r2SCAN+SOC gives orthorhombic ordered TiGa0.75Al0.25 (#25) a formation energy of -0.48 eV per atom. r2SCAN+rVV10 gives trigonal CrSn4C5 (#156) a formation energy of 0.71 eV per atom. DFT-PBEsol predicts that tetragonal CaSr3Pd (#107) has a formation energy of -0.26 eV per atom. hybrid DFT (HSE06) gives tetragonal CdGa2GeAs4 (#121) a formation energy of -0.31 eV per atom. DFT-PBEsol gives monoclinic LaAl4ScO9 (#8) a formation energy of -3.11 eV per atom. DFT-PBEsol gives Pt10FeNi (P2/m) (remark: not the ground state) a formation energy of -0.01 eV per atom. DFT-PBEsol predicts that tetragonal Ag2ScGaS4 (#121) has a formation energy of -0.79 eV per atom. hybrid DFT (HSE06) predicts that monoclinic IrRu4Ni3 (#10) has a formation energy of 0.24 eV per atom.